First-principles data

We ran r²SCAN on an In atom (bonded to 5 O at 2.03 to 2.40 Å) in amorphous InGaZnO4 of low density (4.75 g/cm³) (defect-free, quenched sample 1) (remark: such values missed their lab check, which had only other elements; a learned potential made the glass) and found that its quadrupole coupling C_Q of ¹¹⁵In is 318 MHz and its field-gradient asymmetry η is 0.36.